Simulation summary

Task: estimate the r2SCAN+rVV10 result for 1T-TiS₂ [P3̄m1, #164].
Answer: ΔE_f -1.6 eV per atom
Experiment gives TiS2 (P-3m1) a formation enthalpy of -97.3 kcal/mol (α, 298 K).

Task: estimate the EV93 result for rhombohedral Mg₂AgO₆I [R3, #146].
Answer: photon energy at which the absorption coefficient reaches 10 μm⁻¹ 3.991 eV, R at 589 nm 12.53 %, refractive index at a wavelength of 589 nm 2.083, imaginary refractive index (589 nm) 0.143, refractive index at a wavelength of 193 nm 2.035 and imaginary refractive index (193 nm) 0.383